First-principles data

r2SCAN run on HfV3P2 [I4mm, no. 107], -0.75% equibiaxial strain in (110) finished: lattice parameter a = 3.545 angstrom, c-axis lattice parameter = 13.17 angstrom, mass per unit volume = 7.892 g cm⁻³, average nearest-neighbor distance ⟨dNN⟩ = 2.489 angstrom, smallest first-neighbour distance of hafnium = 2.497 angstrom, longest Hf–neighbour distance in the first coordination sphere = 2.593 angstrom
PET-OMat-S (machine-learned potential) run on Zr2NiSi2 [P4/mbm, no. 127] finished: Voigt–Reuss–Hill shear modulus = 77.03 GPa, modulus of elasticity (Hill average) = 195.8 GPa, elastic stiffness coefficient c11 = 203.6 GPa, elastic stiffness coefficient c12 = 84.60 GPa, elastic stiffness coefficient c13 = 126.5 GPa, elastic stiffness coefficient c33 = 215.3 GPa
PET-OMAD-S (machine-learned potential) run on TaPt2Cu [I4/mmm, no. 139] finished: formation energy per atom = -0.6 eV/atom
r2SCAN run on SrPb5Te6 [C2/m, no. 12], pressurized to 4.5 GPa finished: calculated min. direct gap = 1.272 eV
PBEsol run on AgCu [Pm-3m, no. 221], fixed PdCu cell finished: electronic density of states near the Fermi level (within about 0.2 eV) = 0.285 states/eV per atom
GFN1-xTB (tight binding) run on TiS2 [P42/mnm, no. 136], pressurized to 4 GPa (remark: doubtful: it relaxed to a cell whose proportions differ from the given one's by over 8%) finished: lowest q = 0 optical phonon frequency ν_opt (minus sign if imaginary) = -37.77 cm^-1
r²SCAN+rVV10 run on RbVBr6 [C2/m, no. 12] (remark: doubtful: it includes the strain energy of another functional's geometry) finished: formation energy per atom = -1.3 eV/atom
r²SCAN-L run on SnGe2STe2 [P3m1, no. 156], pressurized to 1 GPa finished: average volume per atom = 27 Å3/atom
PET-OMAD-S (machine-learned potential) run on BaMg2As2 [I4/mmm, no. 139] finished: average volume per atom = 25 Å3/atom
AM05 run on chalcopyrite AgTlSe2, -2.25% equibiaxial strain in (100) (remark: without LO-TO splitting) finished: highest Γ-point phonon frequency = 178 cm^-1
vdW-DF2 run on tetradymite (Bi2Te2S) finished: lowest q = 0 optical phonon frequency ν_opt (minus sign if imaginary) = 30.35 cm^-1
SevenNet-l3i5 (machine-learned potential) run on GaAlNP [P3m1, no. 156], fixed GaAlNAs cell (remark: without LO-TO splitting) finished: highest Γ-point phonon frequency = 627 cm^-1
WC+SOC run on Mg2PtPd [P4/mmm] finished: electronic density of states near the Fermi level (within about 0.2 eV) = 0.228 states/eV per atom, average vF = 10.32 10⁵ m/s
PBEsol run on BaPtZn2 [R-3m] finished: lowest q = 0 optical phonon frequency ν_opt (minus sign if imaginary) = 39.31 cm^-1
mBJ run on KAgO [P4/nmm, no. 129] (remark: doubtful) finished: hole conductivity effective mass (directional harmonic mean) = 3.191 m₀
HSE06 run on RbCs2P [Fm-3m, no. 225] finished: average volume per atom = 40 Å3/atom
r2SCAN run on Ge6Se2Te3S [C2] finished: formation energy per atom = -0.1 eV/atom
HSE06 run on MgZn4SeTe4 [Imm2, no. 44], uniaxial [001] strain of -2.4% finished: calculated min. direct gap = 2.268 eV
PBEsol run on Y2Zr4Pt5Rh [I4/mmm, no. 139] finished: formation energy per atom = -1.0 eV/atom
PBEsol run on Ti3AlB [Pm-3m, no. 221] (remark: without LO-TO splitting) finished: highest Γ-point phonon frequency = 721 cm^-1
HSE06+D3 run on PtN2O2 [R-3m, no. 166], +4.5% equibiaxial strain in (0001) finished: average volume per atom = 15 Å3/atom
PBEsol run on InGa3Al2N6 [Cm, no. 8] finished: lowest q = 0 optical phonon frequency ν_opt (minus sign if imaginary) = 95.86 cm^-1, average ε∞ = 5.849, n_avg (long-wavelength limit, mean over directions) = 2.418
PBEsol run on SrPtAuIn [R3m, no. 160] finished: orientationally averaged ρλ figure of merit = 13.42 10⁻¹⁶ Ω m², basal-plane ρλ = 10.60 10⁻¹⁶ Ω m², ρλ along the c-axis = 28.69 10⁻¹⁶ Ω m², Hill-averaged Poisson ratio = 0.308, polycrystalline longitudinal sound velocity = 3.066 km s⁻¹, speed of sound (shear waves, polycrystal) = 1.614 km s⁻¹
PET-OMAD-S (machine-learned potential) run on TiTaMoAl [F-43m] (remark: without LO-TO splitting) finished: highest Γ-point phonon frequency = 333 cm^-1
EAM (force field) run on PtPd2 [Cmcm, no. 63], fixed PtNi2 cell (remark: without LO-TO splitting) finished: highest Γ-point phonon frequency = 309 cm^-1
LDA+U run on AuVO3 [Cm] finished: calculated E_gap = 1.3 eV
r²SCAN+D3(BJ) run on ZrS2 [P63mc, no. 186], uniaxial [11-20] strain of +1% finished: energy relative to the unstrained structure = 0.940 meV atom⁻¹, σ (uniaxial, tension positive) = 1.300 GPa
r2SCAN run on Ag2CdGeSeTe3 [Cm, no. 8], uniaxial [100] strain of -1% finished: lattice parameter a = 8.690 angstrom, b = 8.895 angstrom, c-axis lattice parameter = 7.642 angstrom, mass per unit volume = 5.851 g cm⁻³, average nearest-neighbor distance ⟨dNN⟩ = 2.582 angstrom, smallest first-neighbour distance of selenium = 2.408 angstrom
PBEsol run on Al6N5P [P31m, no. 157] finished: lowest q = 0 optical phonon frequency ν_opt (minus sign if imaginary) = 196.1 cm^-1, average ε∞ = 5.612, Tr(κL)/3 at 300 K = 69.35 W m⁻¹ K⁻¹, 300 K lattice thermal conductivity (LTC) transverse to the c axis = 66.95 W m⁻¹ K⁻¹, lattice thermal conductivity κL along c at 300 K = 74.16 W m⁻¹ K⁻¹, lattice thermal conductivity (κxx + κyy + κzz)/3 at 300 K with one isotope per element = 69.38 W m⁻¹ K⁻¹
PET-OMAD-S (machine-learned potential) run on Cd7STe6 [R-3m] finished: incompressibility = 55 GPa
PBEsol run on NiAs-type MgTe finished: lowest q = 0 optical phonon frequency ν_opt (minus sign if imaginary) = 93.52 cm^-1, average ε∞ = 9.070, n_avg (long-wavelength limit, mean over directions) = 3.012, birefringence n∥ − n⊥ relative to the optic axis = 0.031
rSCAN run on HfNbTi2C4 [P2/m, no. 10] finished: calculated E_gap = 0.0 eV